Simulation summary

r2SCAN predicts that Re substituting for Ta in TaB2 (P-3m1) (1 in 18) has a density of states within about 0.4 eV of the Fermi level of 0.328 states/eV per atom. PBEsol gives a neutral Zr-on-Zn antisite in ZrCo2Zn (P4/mmm) (32-atom cell) a density of states within about 0.4 eV of the Fermi level of 0.404 states/eV per atom. PBEsol predicts that a Ru-for-Fe substitution in tetragonal Mn3FeAl4 (P4/mmm) (1 out of 4) has a density of states within about 0.4 eV of the Fermi level of 0.857 states/eV per atom, a spin polarisation near the Fermi level of -46.19 %, a net spin moment of the cell of 23.99 μB and a largest spin moment on one atom of 2.110 μB. r2SCAN gives a Ge-for-Al substitution (13-fold site) in monoclinic Rh2CuAl8 (C2/m) (1 out of 24) a density of states within about 0.4 eV of the Fermi level of 0.252 states/eV per atom. r2SCAN gives a neutral vacant S site (site 1 of 10) in trigonal TiSn3NbS10 (P3m1) (45-atom supercell) a density of states within about 0.4 eV of the Fermi level of 0.222 states/eV per atom. HSE06 predicts that tetragonal PtCu6Zn (P4/mmm) has a density of states within about 0.4 eV of the Fermi level of 0.202 states/eV per atom. MS-B86bl predicts that a Ta-for-Zr substitution in rhombohedral Zr2VFe3 (R-3m) (1 out of 8) (remark: doubtful) has a density of states within about 0.4 eV of the Fermi level of 0.950 states/eV per atom, a spin polarisation near the Fermi level of 0.17 %, a net spin moment of the cell of 13.54 μB and a largest spin moment on one atom of 1.972 μB. SCAN predicts that hexagonal HfB2 has a density of states within about 0.4 eV of the Fermi level of 0.096 states/eV per atom. r2SCAN gives orthorhombic LuTi2Ir2 (Fmmm) a density of states within about 0.4 eV of the Fermi level of 0.808 states/eV per atom, a shear modulus (Hill average) of 35.30 GPa, a Young's modulus (Hill average) of 98.65 GPa, a Poisson's ratio (Hill average) of 0.397, a longitudinal speed of sound in a polycrystal of 4.237 km/s and a transverse speed of sound in a polycrystal of 1.749 km/s. PBEsol gives an Ag-for-In substitution (11-fold site) in hexagonal BaAu4In6 (P-6m2) (1 out of 18) a density of states within about 0.4 eV of the Fermi level of 0.355 states/eV per atom. PBEsol gives a Sr-for-Nb substitution in A15 Nb3Pt (Pm-3n) (1 out of 24) a density of states within about 0.4 eV of the Fermi level of 0.989 states/eV per atom. PBEsol gives a neutral vacant Mn site (site 2 of 4) in trigonal Nb3Mn8Ir (P3m1) (36-atom supercell) a density of states within about 0.4 eV of the Fermi level of 1.304 states/eV per atom, a spin polarisation near the Fermi level of -0.13 %, a net spin moment of the cell of 0.541 μB and a largest spin moment on one atom of 0.616 μB. r2SCAN predicts that a Ni-for-Ga substitution in Heusler Co2MnGa (12.5% Ni-doped) has a density of states within about 0.4 eV of the Fermi level of 0.797 states/eV per atom, a spin polarisation near the Fermi level of -13.73 %, a net spin moment of the cell of 41.01 μB and a largest spin moment on one atom of 3.111 μB. OFR2 gives tetragonal Sc3Rh2Pt (P4/mmm) a density of states within about 0.4 eV of the Fermi level of 0.483 states/eV per atom. HSE06 predicts that Pt5In2Ga (Pbam) has a density of states within about 0.4 eV of the Fermi level of 0.251 states/eV per atom and an energy of mixing from Pt5Ga3 and Pt5In3 in the Pbam structure of -6.788 meV/atom. HSE06 predicts that an O-for-N substitution (site 2 of 4) in trigonal NbW4CN4 (P3m1) (1 out of 16) has a density of states within about 0.4 eV of the Fermi level of 0.236 states/eV per atom. HSE06 gives a K-for-Sr substitution (11-fold site) in hexagonal Sr6PtBi2 (P-62m) (1 out of 18) a density of states within about 0.4 eV of the Fermi level of 0.489 states/eV per atom. PBEsol gives monoclinic Hf2Zr4Pt3AuNi2Al6 (Cm) a density of states within about 0.4 eV of the Fermi level of 0.459 states/eV per atom. LDA gives monoclinic Zr2CoNi (P21/m) a density of states within about 0.4 eV of the Fermi level of 0.820 states/eV per atom. r2SCAN+rVV10+SOC gives rhombohedral HfZr3V3N7 (R3m) a density of states within about 0.4 eV of the Fermi level of 0.530 states/eV per atom. HSE06 predicts that a neutral vacant Pd site (site 1 of 5) in tetragonal ZrPd14Au (P4/mmm) (32-atom supercell) has a density of states within about 0.4 eV of the Fermi level of 0.775 states/eV per atom. r2SCAN+rVV10 gives a Co-for-Pd substitution in tetragonal RhPdGa (I4mm) (1 out of 9) a density of states within about 0.4 eV of the Fermi level of 0.608 states/eV per atom, a spin polarisation near the Fermi level of -7.64 %, a net spin moment of the cell of 2.249 μB and a largest spin moment on one atom of 1.973 μB. r2SCAN+rVV10 predicts that a neutral C interstitial defect in orthorhombic FeIrB (Fdd2) (24-atom supercell) has a density of states within about 0.4 eV of the Fermi level of 0.458 states/eV per atom, a spin polarisation near the Fermi level of -42.17 %, a net spin moment of the cell of 21.14 μB and a largest spin moment on one atom of 2.932 μB. r2SCAN predicts that a neutral Ti vacancy (site 2 of 2) in Ti3CrN4 (Pmmm) (32-atom cell) has a density of states within about 0.4 eV of the Fermi level of 0.356 states/eV per atom, a spin polarisation near the Fermi level of -8.98 %, a net spin moment of the cell of 9.41 μB and a largest spin moment on one atom of 2.349 μB. r2SCAN-L gives a Na-for-Li substitution in rhombohedral LiRuO3 (R-3c) (1 out of 8) (remark: doubtful: a missing or small moment may come from starting with too little spin, or none) a density of states within about 0.4 eV of the Fermi level of 0.645 states/eV per atom. AM05 gives Fe4Pt3Ni7 (P4/mmm) a density of states within about 0.4 eV of the Fermi level of 1.155 states/eV per atom, a spin polarisation near the Fermi level of -41.50 % and a largest spin moment on one atom of 2.705 μB. r2SCAN+SOC predicts that a Si-for-Ge substitution in tetragonal SrMgIrGe2 (I-4m2) (1 out of 10) has a density of states within about 0.4 eV of the Fermi level of 0.513 states/eV per atom. r2SCAN gives an Ag-for-Cd substitution in tetragonal CdBi2 (I4122) (1 out of 8) a density of states within about 0.4 eV of the Fermi level of 0.424 states/eV per atom. r2SCAN+SOC predicts that a Cd-for-Ga substitution in TlSe-type In0.5Ga0.5Se (1 out of 8) has a density of states within about 0.4 eV of the Fermi level of 0.218 states/eV per atom. r2SCAN gives neutral antisite B on the Fe sublattice in tetragonal FeAl2B2 (P4/mbm) (40-atom supercell) a density of states within about 0.4 eV of the Fermi level of 0.262 states/eV per atom, a spin polarisation near the Fermi level of 3.09 %, a net spin moment of the cell of 3.913 μB and a largest spin moment on one atom of 0.953 μB. PBEsol predicts that a neutral vacant Mg site (next to 10 Mg and 2 Ni) in hexagonal Mg5Ni (P-62m) (36-atom supercell) has a density of states within about 0.4 eV of the Fermi level of 0.464 states/eV per atom. r2SCAN+SOC gives SrLaRu2Ge2 (P4mm) a density of states within about 0.4 eV of the Fermi level of 0.610 states/eV per atom.